Mg3ZnO4 (space group R-3m) (-0.75% biaxial strain in the (10-10) plane) was studied in PET-OMat-S+D3(BJ) (machine-learned potential), where its strain energy equals 1.188 meV per atom and its ⟨σ∥⟩ (tension positive) equals -2.740 GPa.